DFT results

formula & symmetry & case & functional & ionization potential [eV] \\
\hline
Rb2SiH5F(100) & I4mm & t_film = 5.7 Å & DFT (LDA) & 4.30 \\